formula  symmetry  functional  remark  formation energy [eV per atom]
tetragonal Fe1 Ni3 Pd1 Pt3  #99  HSE06 hybrid DFT  doubtful: it includes the strain energy of another functional's geometry  -0.29